NaAuC2 [P4/mmm, no. 123] was studied in PET-OMat-S (machine-learned potential), where its average volume per atom equals 18.9 Å^3/atom.
Within DD-RSH-CAM, MgHgO2 [R-3m, no. 166] is found to have a theoretical Eg (direct) of 4.697 eV.
Cs2MoCl4Br2 [I4/mmm, no. 139] was studied in PBEsol, where its formation energy per atom equals -1.46 eV/atom.
Within DSH, CdIn2SiN4 [I-42m] is found to have a theoretical bandgap energy of 1.75 eV.
Ga3BNAs3 [Pmm2, no. 25] was studied in PET-OMat-S (machine-learned potential), where its θD from the mean sound velocity equals 401.6 K.
YPdP [F-43m, no. 216] was studied in PBEsol, where its bulk modulus K equals 114 GPa.
Within PBEsol, Ba4PoTe3 [Pm-3m, no. 221] is found to have a frequency of the lowest Γ-point optical mode (negative values denote imaginary frequencies) of 35.94 1/cm, a mean clamped-ion dielectric constant of 6.466, a long-wavelength refractive index n∞ averaged over polarisation directions of 2.543 and a birefringence n∥ − n⊥ relative to the optic axis of 0.000.
Pb5C4Ge [Cm, no. 8] was studied in HSE06, where its average volume per atom equals 20.5 Å^3/atom.
CsKNa2S2 [P4mm, no. 99] was studied in PBEsol, where its average volume per atom equals 27.6 Å^3/atom.
Within optB88-vdW, TaTiMo4 [P-3m1, no. 164] is found to have a formation energy per atom of -0.12 eV/atom.
Within PBEsol, Cs2Na2TiTe4 [C222, no. 21] is found to have an average volume per atom of 41.1 Å^3/atom.
WPdPt [Cmcm, no. 63] (ε_biax = +3.6% in the (100) plane) was studied in r2SCAN, where its lattice constant a equals 2.689 Å, its unit-cell parameter b equals 15.14 Å, its length of lattice vector c equals 4.650 Å, its mass density equals 17.03 g cm⁻³, its avg. NN distance rNN equals 2.689 Å and its shortest W–neighbor distance in the first coordination shell equals 2.689 Å.